Computed values

AlN, complex of hydrogen in an interstitial position and aluminum-site boron, charge -1, Cs symmetry, local vibrational mode: the 4th highest of 5, in a phonon gap
functional: r2SCAN meta-GGA
remark: its lab check passed, but had no case like this
harmonic vibrational frequency: 596 1/cm
harmonic LVM frequency for ¹⁰B instead of ¹¹B at the defect B site: 602 1/cm
harmonic LVM frequency for ¹⁵N instead of ¹⁴N at one nitrogen located 1.64 Å from the defect boron: 594 1/cm

addition MoO2I2(g) + HCl(g) → MoO(OH)ClI2(g)
functional: PW6B95-D3(BJ)//ωB97X-D3(BJ)
remark: not checked against measurements
molar reaction enthalpy Δ_rH at T = 298 K: -1.9 kJ mol⁻¹

a-InGaZnO4 (low density, 5.53 g/cc), O atom (bonded to 2 In and 2 Ga; 3.10 Å from the defect) at an O vacancy holding one H (charge +1; as H on metal; the missing O was bonded to 2 In and 1 Ga; nearest metals In at 2.0 Å, In at 2.2 Å, Ga at 2.9 Å, Ga at 3.1 Å and Zn at 3.2 Å)
functional: r2SCAN meta-GGA
remark: such values missed their lab check; a learned potential made the glass
¹⁷O quadrupole coupling constant (C_Q): 3.07 MHz
EFG asymmetry parameter η: 0.51

the reaction HCO* → CH* + O* on Co/Si-terminated CoSi2(110)
functional: harmonic transition-state theory on r2SCAN+rVV10//rev-vdW-DF2
remark: the same calculation in rev-vdW-DF2 missed its lab check on barriers
log10 k_f(200 °C) in s⁻¹: 8.3
log10 k_f(300 °C) in s⁻¹: 9.1
log10 k_f(400 °C) in s⁻¹: 9.7
lg(k_rev/s⁻¹) at 300 °C, site-normalised, unit coverages: -6.5

NF3 on an a-Al2O3 surface with an OH density of 7.2 nm⁻², coverage 0.90 per nm², intact
functional: r2SCAN+rVV10
remark: one small patch, and a learned potential made the glass; the surface is metastable, as it has a lower form
Bader charge on the adsorbate (net, positive for electron loss): -0.02 e
shift in the local vacuum level above the surface upon adsorption: -0.15 eV

an O vacancy with added F near the interface of amorphous HfO2 on amorphous InGa3Zn2O8, 0.7 Å into the amorphous InGa3Zn2O8 from interface 1
functional: r2SCAN meta-GGA
remark: one site in one model; a nearby site is lower; a lower state of another sort isn't counted; a lower structure may be missing; not checked against measurements
reaction energy for defect passivation using F2 molecules as source or sink of atoms, Fermi level at the middle of the amorphous InGa3Zn2O8 band gap (exothermic negative): -2.84 eV
ΔE of the reaction defect + HF → passivated defect + 1/2 H2 at E_F = midgap of amorphous InGa3Zn2O8 (ΔE < 0 exothermic): -0.02 eV

the aqueous cleavage of the Si-H bond of Si(SiH3)3-H (a cluster model of silicon) by acid hydrolysis with H3O⁺, 3 further explicit waters, etchant at 1 mol/L, direct path with no adduct
functional: LC-ωPBE-D3(BJ)/SMD//B3LYP-D4
remark: this method missed its lab check; the change with temperature is unreliable; probably too high, as the hydronium must stay beside the bond
log₁₀(k_TST/s⁻¹) per bond (80 °C, [etchant] = 1 M): -8.7
log₁₀(k_TST/s⁻¹) per bond (160 °C, [etchant] = 1 M): -6.3

gaseous GaCl2(NH3), name: amminedichlorogallium
functional: r2SCAN-D4//ωB97X-D3(BJ)
remark: not checked against measurements
IE_v: 8.05 eV
AIE: 6.75 eV
vertical first electron affinity: 1.30 eV
adiabatic EA (anion relaxes to weakly associated fragments): 2.24 eV
E(neutral) − E(anion) at the optimised anion geometry (weakly bound fragments): 3.74 eV

loss of one H atom from adsorbed CH3C(C)C(CH2)O to the Ru(0001) surface, leaving CH3C(C)C(CH)O* and H*
functional: r2SCAN+rVV10//rev-vdW-DF2
remark: the same calculation in rev-vdW-DF2 missed its lab check
reaction barrier measured from the adsorbed reactant: 0.78 eV

gaseous MoMeCl4, name: tetrachloro(methyl)molybdenum
functional: binary-encounter-Bethe (BEB) theory on Hartree-Fock orbitals with an ωB97M-V threshold
remark: not checked against measurements; Hartree-Fock's electronic state may differ from DFT's
ionization rate constant K_iz for Maxwellian electrons at T_e = 2 eV: 2.9e-16 m³/s
ionization rate constant K_iz for Maxwellian electrons at T_e = 3 eV: 2.9e-15 m³/s
ionization rate constant K_iz for Maxwellian electrons at T_e = 5 eV: 2.2e-14 m³/s
ionization rate constant K_iz for Maxwellian electrons at T_e = 10 eV: 1.2e-13 m³/s

O-deficient site (V_O) with added N close to the a-HfO2/a-In3GaZn2O8 interface, 2.9 Å into the amorphous In3GaZn2O8 from interface 1
functional: HSE06 hybrid DFT
remark: one site in one model; its depth differs with its charge; this method missed its lab check
isotropic 14N hyperfine parameter at the most spin-polarized atom in charge state +4: 49.4 MHz

Ti at the coincidence interface of Cu(111) with Ti(0001), one solute atom per 0.66 nm², matched at 4:3 surface cells, rotated by 30°, Ti strained by -0.6% and -0.6%
functional: RPBE
remark: the same calculation in r2SCAN missed its lab check; an idealized interface, with no sites tried inside the Ti; the conductor would break within itself first
Rice-Wang ΔW_sep per solute, solute retained on the cleaved Cu surface (< 0 embrittling): 0.06 eV